Computed values

We ran AMSET (on r²SCAN's bands) on MgZn4S5 in I-4 (wavelength: 248, thickness: 2000, diameter: 50, bias: 3, gap: HSE06, bands: semilocal) and found that its electron drift mobility in the photodiode is 241.8 cm2/V·s and its μp in the photodiode is 23.2 cm2/V·s.
We ran AMSET (on r²SCAN's bands) on Ba6Y2Al4O15 in P2/c, No. 13 and found that its electron drift mobility in the photodiode is 18.7 cm2/V·s and its μp in the photodiode is 1.6 cm2/V·s.
When ordered Ba0.75Sr0.25O in I4/mmm, No. 139 (wavelength: 248, thickness: 2000, diameter: 80, bias: 5, gap: HSE06, bands: semilocal) is calculated with AMSET (on r²SCAN's bands), the electron drift mobility in the photodiode is 21.8 cm2/V·s and the μp in the photodiode is 5.8 cm2/V·s.
We ran AMSET (on r²SCAN's bands) on SiS2 in P4_2/mcm, No. 132 (wavelength: 248, thickness: 2000, diameter: 50, bias: 3, gap: HSE06, bands: semilocal) and found that its electron drift mobility in the photodiode is 97.9 cm2/V·s and its μp in the photodiode is 46.5 cm2/V·s.
We ran AMSET (on HSE06's bands) on In2Al3BiSb4 in R3m, No. 160 (wavelength: 940, thickness: 800, diameter: 10, bias: 2.8, gap: HSE06, bands: hse06) and found that its electron drift mobility in the photodiode is 2682.6 cm2/V·s and its μp in the photodiode is 1277.4 cm2/V·s.
We ran AMSET (on r²SCAN's bands) on Ba8SrO9 in I4/mmm (wavelength: 248, thickness: 2000, diameter: 80, bias: 5, gap: HSE06, bands: semilocal) and found that its electron drift mobility in the photodiode is 26.4 cm2/V·s and its μp in the photodiode is 6.4 cm2/V·s.
When Ba2InHO3 in P4/nmm (wavelength: 266, thickness: 1200, diameter: 40, bias: 3, gap: HSE06, bands: semilocal) is calculated with AMSET (on r²SCAN's bands), the electron drift mobility in the photodiode is 19.0 cm2/V·s and the μp in the photodiode is 16.0 cm2/V·s.
When Mg5SiAs2 in R-3m, No. 166 (wavelength: 850, thickness: 600, diameter: 5, bias: 1.2, gap: HSE06, bands: hse06) is calculated with AMSET (on HSE06's bands), the electron drift mobility in the photodiode is 156.6 cm2/V·s and the μp in the photodiode is 25.1 cm2/V·s.
We ran AMSET (on r²SCAN's bands) on ordered Sb2Se0.75S2.25 in P-1, No. 2 and found that its electron drift mobility in the photodiode is 37.3 cm2/V·s and its μp in the photodiode is 8.4 cm2/V·s.
We ran AMSET (on r²SCAN's bands) on ZnIrSbSeS in Pca2_1, No. 29 (wavelength: 430, thickness: 500, diameter: 20, bias: 1.2, gap: HSE06, bands: semilocal) and found that its electron drift mobility in the photodiode is 19.8 cm2/V·s and its μp in the photodiode is 13.1 cm2/V·s.
We ran AMSET (on r²SCAN's bands) on PdSi3P4 in I-42m (wavelength: 630, thickness: 600, diameter: 10, bias: 0.5, gap: HSE06, bands: semilocal) and found that its electron drift mobility in the photodiode is 225.6 cm2/V·s and its μp in the photodiode is 128.1 cm2/V·s.
When Ca2ScIn2GaO8 in Cm, No. 8 is calculated with AMSET (on r²SCAN's bands), the electron drift mobility in the photodiode is 146.7 cm2/V·s and the μp in the photodiode is 2.8 cm2/V·s.
We ran AMSET (on r²SCAN's bands) on Sr3Ca6Sn2GeS12 in P3m1, No. 156 and found that its electron drift mobility in the photodiode is 108.2 cm2/V·s and its μp in the photodiode is 209.5 cm2/V·s.
When KTmO2 in P6_3/mmc, No. 194 (wavelength: 213, thickness: 1200, diameter: 40, bias: 3, gap: HSE06, bands: semilocal) is calculated with AMSET (on r²SCAN's bands), the electron drift mobility in the photodiode is 45.2 cm2/V·s and the μp in the photodiode is 7.0 cm2/V·s.
We ran AMSET (on r²SCAN's bands) on Cs2CaH4 in I4/mmm, No. 139 (wavelength: 248, thickness: 2000, diameter: 50, bias: 3, gap: HSE06, bands: semilocal) and found that its electron drift mobility in the photodiode is 61.4 cm2/V·s and its μp in the photodiode is 21.4 cm2/V·s.
When K2Na2ZnAs2 in R-3m, No. 166 is calculated with AMSET (on r²SCAN's bands), the electron drift mobility in the photodiode is 67.9 cm2/V·s and the μp in the photodiode is 3.9 cm2/V·s.
We ran AMSET (on r²SCAN's bands) on monoclinic HfO2 in P21/c (wavelength: 213, thickness: 1200, diameter: 40, bias: 3, gap: HSE06, bands: semilocal) and found that its electron drift mobility in the photodiode is 23.2 cm2/V·s and its μp in the photodiode is 10.5 cm2/V·s.
We ran AMSET (on HSE06's bands) on BaMg2BiSb in Pnma, No. 62 (wavelength: 980, thickness: 1000, diameter: 20, bias: 1, gap: HSE06, bands: hse06) and found that its electron drift mobility in the photodiode is 72.9 cm2/V·s and its μp in the photodiode is 84.5 cm2/V·s.
When MgZnGe2As4 in I-4, No. 82 (wavelength: 670, thickness: 2500, diameter: 30, bias: 5, gap: HSE06, bands: semilocal) is calculated with AMSET (on r²SCAN's bands), the electron drift mobility in the photodiode is 5074.0 cm2/V·s and the μp in the photodiode is 427.9 cm2/V·s.
When LaGaGeO5 in P-1, No. 2 is calculated with AMSET (on r²SCAN's bands), the electron drift mobility in the photodiode is 50.8 cm2/V·s and the μp in the photodiode is 1.3 cm2/V·s.
When MgSn2O5 in Cc, No. 9 is calculated with AMSET (on r²SCAN's bands), the electron drift mobility in the photodiode is 170.5 cm2/V·s and the μp in the photodiode is 2.9 cm2/V·s.
When wurtzite CdSe in P63mc (wavelength: 630, thickness: 500, diameter: 5, bias: 0, gap: HSE06, bands: semilocal) is calculated with AMSET (on r²SCAN's bands), the electron drift mobility in the photodiode is 493.4 cm2/V·s and the μp in the photodiode is 17.8 cm2/V·s.
When Na3Bi4O4Cl7 in I4/mmm, No. 139 (wavelength: 248, thickness: 2000, diameter: 80, bias: 5, gap: HSE06, bands: semilocal) is calculated with AMSET (on r²SCAN's bands), the electron drift mobility in the photodiode is 12.9 cm2/V·s and the μp in the photodiode is 0.9 cm2/V·s.
We ran AMSET (on r²SCAN's bands) on BaZrO3 in I4/mcm, No. 140 (wavelength: 193, thickness: 2000, diameter: 80, bias: 5, gap: HSE06, bands: semilocal) and found that its electron drift mobility in the photodiode is 44.9 cm2/V·s and its μp in the photodiode is 6.9 cm2/V·s.